First-principles data

Compound & Symmetry & System & Method & Result & experiment \\
\hline
ordered Cs0.6Rb0.4Br0.4Cl0.6 & I4/mmm & - & DFT-HSE06 & calculated band gap 5.8 eV & - \\
Ta2Ru3Pd3 & Pmmm & - & DFT-r2SCAN & volume 15 Å³/atom & - \\
Ni10Bi11 & C2/m & - & r2SCAN+rVV10 & density 9.99 g/cm³; energy above competing phases 19 meV/atom; cohesive energy 3.66 eV/atom; states at Fermi level 0.65 per eV per atom & - \\
Na2Ni3O6 & C2/m & transition: Néel & r2SCAN+U fit to orders & Curie-Weiss temperature by the fit to orders -14 K; magnon bandwidth by the fit to orders 22 meV; magnon speed by the fit to orders 4.7 km/s & - \\
Mn2FeSb & Cmcm & - & DFT-r2SCAN & calculated band gap 0.0 eV & - \\
Ba2Rh2IrB2 & Cmcm & - & DFT-r2SCAN & shear modulus 43 GPa; Young's modulus 115 GPa & - \\
ZnCN2 & I-42d & - & r2SCANh & calculated least direct gap 4.37 eV; density 5.77 g/cm³; energy above competing phases 378 meV/atom & - \\
Ti2CuZn & Fm-3m & - & DFT-r2SCAN & density 6.24 g/cm³; energy above competing phases 59 meV/atom; cohesive energy 3.82 eV/atom; states at Fermi level 0.77 per eV per atom & - \\
AgLaI & P-3m1 & - & r2SCAN+rVV10 & formation energy -0.9 eV/atom & - \\
K2LiFe3Se4 & Cm & - & DFT-r2SCAN & formation energy -0.9 eV/atom & - \\
Co3MnO6 & R3 & - & r2SCAN+U & largest atomic moment 2.66 μB; magnetisation 0.00 T; lead of parallel spins over the best other order -17 meV per magnetic atom & - \\
V3Mn3B2C & P-62m & - & DFT-PBE & magnetic moment 0.0 μB/atom & - \\
Li2CrSb & I4/mmm & - & DFT-PBE & density 4.37 g/cm³; cohesive energy 2.59 eV/atom; states at Fermi level 0.20 per eV per atom & - \\
BaSi3O7 & C2 & - & DFT-r2SCAN & magnetic moment 0.0 μB/atom & - \\
Rb2OsTaO6 & Fm-3m & - & DFT-r2SCAN & density 8.36 g/cm³; cohesive energy 5.55 eV/atom; states at Fermi level 0.097 per eV per atom & - \\
Fe3S4 & I-42m & - & DFT-r2SCAN & density 3.46 g/cm³; energy above competing phases 37 meV/atom; cohesive energy 4.20 eV/atom & Fe3S4 (greigite, Fd-3m): density 4.049 g/cm³ \\